We ran MACE-MPA-0 (machine-learned potential) on Li₂Ca₂Mg₂O₅ (P3̄m1, no. 164) (remark: without LO-TO splitting) and found that its maximum zone-center phonon frequency (no LO-TO splitting) is 572 cm-1.
We ran r2SCAN meta-GGA on MAX-phase Ta₂GaC (+1% [0001] uniaxial strain) and found that its DOS within ~0.2 eV of EF is 0.359 states/eV per atom.
When Y2FeAlO6 (P4/mmm) is calculated with DFT (PBE), the formation enthalpy is -2.68 eV atom⁻¹.
When Sr₃VMoO₇ (I4mm, no. 107) is calculated with MACE-MPA-0 (machine-learned potential), the lowest q = 0 optical phonon frequency ν_opt (minus sign if imaginary) is 64.74 cm-1.